Computed values

We ran PBEsol ΔSCF on HSE06 geometries on an O atom (bonded to 1 B at 1.37 Å and 1 Si at 1.68 Å with an angle of 150°; bonded to the added B; 0.7 Å into the amorphous Si4O5N2 from the interface) at a Si dangling bond (backed by two N and one O) with B in place of the Si (charge 0; 1.6 Å into the amorphous Si4O5N2 from the interface) in a stack of Si4O5N2 on Si(001) (remark: atoms' shifts narrowly missed their lab check; one small model of the interface) and found that its ΔEB(O 1s) referenced to the average line position inside the a-Si₄O₅N₂ layer without the defect is -0.55 eV, its oxygen 1s chemical shift excluding final-state screening, referred to the average photoemission line inside the amorphous Si₄O₅N₂ film without the defect is 0.35 eV and its final-state term in ΔEB(O 1s), taking the interior mean of the defect-free amorphous Si₄O₅N₂ as zero is -0.90 eV.